a calculation of effective masses (r²SCAN on HSE06's structure, without spin-orbit coupling) run on lead hafnium oxide PbHf3O8 (P-4m2) finished: electron effective mass for density of states calculations = 0.69 m_e, hole density-of-states effective mass = 3.39 m_e, direction-averaged hole mass = 2.36 m_e, minimum interband spacing to the next-higher band over near-edge electron states = 2.75 eV, lightest principal electron mass = 0.49 m_e, m*_e along the heaviest axis = 1.84 m_e
r2SCAN run on spinel Ni2GeO4 finished: enthalpy of formation = -1.50 eV atom⁻¹
r²SCAN, Reuss's bound at 300 K run on zirconium tin oxide ZrSn2O6 (P4_2/mnm) finished: bulk modulus (Reuss bound) at 300 K calculated with r²SCAN = 199.7 GPa
r2SCAN run on BaMg2Si2O7 (C2/c) finished: r²SCAN fraction of the positive part of CTE(300 K) compensated by modes with γ_i < 0 = 0.00 %, mean linear thermal expansion coefficient at 300 K within the full quasi-harmonic approximation (r2SCAN) = 11.9 ppm/K, highest linear thermal expansivity over all directions at 300 K from r2SCAN = 13.8 ppm/K, minimum principal CTE α_min at 300 K (r2SCAN) = 6.6 ppm/K, lowest axial thermal expansion coefficient α_min at 300 K from r²SCAN = 6.6 ppm/K, r2SCAN thermal expansion anisotropy α_max − α_min over the three axes at 300 K = 7.3 ppm/K
r²SCAN+rVV10 run on Mg2Zn3O8H8Br4Cl2 (P-1) finished: magnetic moment per atom = 0.00 μB per atom
r²SCAN+rVV10 run on Cs2TeSeS (Cc), (001) facet finished: surface energy σ = 0.27 J m-2
r2SCAN run on lithium scandium iridium arsenide LiScIrAs (F-43m) finished: atomic volume = 14.9 Å3/atom
r2SCAN run on scandium platinum boride ScPt2B (P6_222) finished: atomic volume = 15.1 Å3/atom
r2SCAN run on NiAs-type MgTe (P63/mmc), (11-24) surface finished: ionisation energy = 5.28 eV
r²SCAN+D3 run on InZrSe2S (P-3m1) finished: bulk modulus K = 32 GPa
G0W0@r²SCAN run on Li-Mg-Bi compound LiMg2Bi2 (P-3m1) finished: τ_e at 2 eV (G₀W₀) = 22.8 fs, inelastic mean free path (IMFP) of 2 eV electrons from G₀W₀ = 11.0 nm, inelastic mean free path (IMFP) of 5 eV electrons from G₀W₀ = 1.7 nm, hot-hole lifetime at 2 eV (G0W0) = 1.5 fs, hole λ_inel (2 eV, G₀W₀) = 1.0 nm
r2SCAN run on TlBaAlTa2Si2O12 (P212121) finished: shear modulus = 50 GPa, modulus of elasticity = 126 GPa